Computed values

(3 1 0)-oriented C1 Dy3 Sn1 surface (#221)
functional: r2SCAN
specific surface energy: 1.36 J/m²

CdFe2(AsO4)2(OH)2 (P21/c)
functional: r2SCAN+U
total magnetic moment per atom: 0.00 μ_B/atom

(1 0 1)-oriented Co2 Mn3 O8 surface (#31)
functional: r2SCAN
remark: may be polar
specific surface energy: 1.31 J/m²

Al5 Mn3 (#139)
functional: r2SCAN
compression modulus: 99 GPa

Ag2PbO2 (C2/c)
functional: HSE06
calculated minimum direct energy gap: 2.65 eV
calculated E$_{gap}$ with SO coupling: 2.18 eV

B2 C2 La1 (#127), wavelength: 633, thickness: 10
functional: PBEsol
reflectance difference between polarizations at 633 nm: 2 points
volume-normalized absorption cross-section of a small spherical particle in water, averaged over λ = 400–700 nm: 14.4 μm² per μm³
volume-normalized absorption cross-section of a small spherical particle in water, averaged over λ = 700–1350 nm: 17.8 μm² per μm³
mean interband contribution to Im ε between 800 and 2500 nm: 3.8

Cd1 Ga1 S1 Sb1 (#31), temperature: 600, bands: hse06, carriers: holes, doping: 19
functional: strained cells' levels (r2SCAN, without spin-orbit coupling)
valence-band deformation potential: 3.1 eV

Al1 Co2 Fe2 (#166)
functional: r2SCAN
total magnetic moment per atom: 1.70 μ_B/atom

Ba11Mg8Bi14 (C2/m)
functional: r2SCAN
compression modulus: 31 GPa

Sc3 Th5 (#65), spin-orbit: if heavy
functional: Ziman's formula (on r2SCAN's electron-phonon coupling, with PBEsol's spin-orbit correction)
r2SCAN phonon-limited temperature coefficient of resistivity α at 300 K with any correction for spin-orbit coupling: 0.345 % per K

Ge1 V7 (#200)
functional: r2SCAN+rVV10
volumetric mass density: 6.74 g/cm^3
energy above the lowest-energy combination of other phases: -13 meV per atom
atomisation energy per atom: 5.02 eV/atom
DOS at E$_F$: 0.87 per eV per atom

Cd1 Er4 Pt1 (#216)
functional: r2SCAN
remark: 4f moments left out
total magnetic moment per atom: 0.00 μ_B/atom